| crystal | symmetry | system | functional | result |
|---|---|---|---|---|
| In2GeTe | I-42d | - | G₀W₀@r²SCAN (with r²SCAN's spin-orbit coupling added) | theoretical minimum direct band gap (G0W0+SOC) 0.28 eV; lowest direct bandgap relative to the fundamental bandgap (one-shot GW with spin-orbit interaction) 0.00 eV |
| Mn$_{2}$NbS$_{6}$ | C2/m, monoclinic | - | r2SCAN | formation enthalpy -0.86 eV/atom |
| Ag$_{4}$CdMg$_{8}$ | I4/mmm, tetragonal | - | r2SCAN | atomic volume 20.3 Å³ per atom |
| zirconium digermanide | Cmcm, orthorhombic | interstitial hydrogen (H$_{\mathrm{i}}$) | r2SCAN | relaxation volume of one H interstitial 4.7 Å³; change in total magnetic moment of the cell on adding one H atom 0.00 μ_B |
| BaO$_{6}$W$_{2}$ | C2/m, monoclinic | - | HSE06 | theoretical minimum direct band gap 2.57 eV |
| MnSb$_{2}$Sc$_{6}$ | P-62m, hexagonal | - | r2SCAN | atomic volume 22.9 Å³ per atom |
| MoTeSe | Pnma | - | the RPA on parting layers (on PBEsol's orbitals, with r²SCAN+D4's spacing and relaxation) | RPA exfoliation energy 19.5 meV/Å² |
| InSnZr | Cmcm, orthorhombic | - | r²SCAN, Reuss's bound at 300 K | bulk modulus (Reuss bound) at room temperature calculated with r²SCAN 84.2 GPa |
| CaCu$_{4}$Pt (001) | Cmmm, orthorhombic | slab: large | RPBE | ΔE_O (RPBE) -0.235 eV |
| Be$_{2}$O$_{7}$Rb$_{2}$Si$_{2}$ | Pnn2, orthorhombic | - | r2SCAN | net magnetic moment μ 0.00 μB per atom |
| S$_{3}$Sb$_{16}$Se$_{21}$ (1-11) | P-1, triclinic | - | r²SCAN+rVV10 | γ$_{surf}$ 0.26 J/m² |
| chalcopyrite ZnGeP2 | I-42d | - | G₀W₀@r²SCAN (with r²SCAN's spin-orbit coupling added) | lowest direct bandgap relative to the fundamental bandgap (one-shot GW with spin-orbit interaction) 0.11 eV |
| C$_{2}$SnTi$_{3}$ MAX phase | P6$_{3}$/mmc, hexagonal | - | r²SCAN+rVV10 | atomic volume 13.2 Å³ per atom |
| La3AlCl3 | Pm-3m | - | r²SCAN+rVV10 | net magnetic moment μ 0.00 μB per atom |
| FeGe$_{2}$Hf | Pbam, orthorhombic | - | r2SCAN | formation enthalpy -0.40 eV/atom |
| Ca$_{2}$Ga$_{3}$Ge | Pmm2, orthorhombic | - | r²SCAN+rVV10 | atomic volume 22.3 Å³ per atom |
| GeO$_{5}$Tm$_{2}$ | Pnma, orthorhombic | - | r2SCAN | K$_{0}$ 165 GPa |
| Ca$_{2}$Ga$_{2}$S$_{3}$Se$_{2}$ | P-3m1, trigonal | - | HSE06 | atomic volume 25.4 Å³ per atom |
| Zn8TeSe7 | F-43m | - | r²SCAN+rVV10 | shear modulus G 29 GPa; elastic modulus (E) 76 GPa |
| tricopper arsenide (111) | Pm-3m, cubic | - | BEEF-vdW, on RPBE's structures | S adsorption energy (BEEF-vdW) -0.91 eV |
| antiperovskite Sc3InN | Pm-3m | temperature: 1200 | PET-MAD | spread in axial thermal expansivity (largest minus smallest) from 300 to 1200 K, by molecular dynamics with a foundation-model potential 0.0 ppm/°C |
| AsBiCdSn | R3m, rhombohedral | - | r²SCAN+rVV10 | net magnetic moment μ 0.00 μB per atom |
| Y2CuS | Cmcm | - | r2SCAN | atomic volume 21.6 Å³ per atom |
| Pd$_{2}$Y$_{6}$Zn | Immm, orthorhombic | - | r2SCAN | theoretical band gap E$_{g}$ 0.00 eV |